First-principles data

CH₃C(O)CHCCCH* + O* → CH₂C(O)CHCCCH* + OH* on Rh(100) / harmonic transition-state theory on optB88-vdW//rev-vdW-DF2 (remark: the same calculation in rev-vdW-DF2 missed its lab check on barriers) / base-10 logarithm of the per-site forward rate constant in s⁻¹ at 200 °C and unit coverages: 3.3 / base-10 logarithm of the per-site forward rate constant in s⁻¹ at 300 °C and unit coverages: 4.8 / base-10 logarithm of the per-site forward rate constant in s⁻¹ at 400 °C and unit coverages: 5.9 / log10 of the backward rate constant in site⁻¹ s⁻¹ at 300 °C and unit coverages: 4.1